First-principles data

When antimony at the gallium position in ZnInGaO4 in R3m is calculated with DD-RSH-CAM, the nearest-neighbour distance dNN of Sb (neighbour: O), charge +2 is 1.90 angstrom, the off-center distance of the Sb dopant, charge state +2 is 0.01 angstrom, the nearest-neighbour distance dNN of Sb (neighbour: O), charge 0 is 2.08 angstrom and the off-center distance of the Sb dopant, charge state 0 is 0.05 angstrom.

We ran HSE on Al on Si's site next to interstitial H in alpha-quartz SiO2 in P3221 (charge -1, spin 1/2, about C1 symmetry, nucleus: Al with 4 O at 1.72 to 1.73 Å, part of the defect, 2.44 Å from the atom with the most spin) (remark: this charge is never the stable one) and found that its aluminum-27 nuclear quadrupole coupling eQV_zz/h is 2.33 MHz, its EFG asymmetry (Vxx − Vyy)/Vzz is 0.83, its integrated spin magnetization in the atom's Voronoi volume is 0.000 electrons, its site-projected net spin of s character (PAW sphere) is -0.001 electrons and its p contribution to the site's PAW-sphere spin magnetisation is -0.001 electrons.